First-principles data

Q: What does LDA give for Hf$_{0.5}$Zr$_{0.5}$O$_2$ (polar orthorhombic Pca2₁) doped with Pb on 3.12% of the cation sublattice and charge-balanced by vacancies on 1.56% of O sites (stress-free boundary conditions, one quasirandom Zr$_{16}$Hf$_{15}$PbO$_{63}$ simulation cell, whole-cell polarization switching that swaps polar and spacer layers) (remark: not checked against measurements)?
A: The energy of the reversed state relative to the start, with the dopants left in place is 26.1 meV per formula unit and the spontaneous polarization (half the charge switched along c) is 52.6 μC/cm².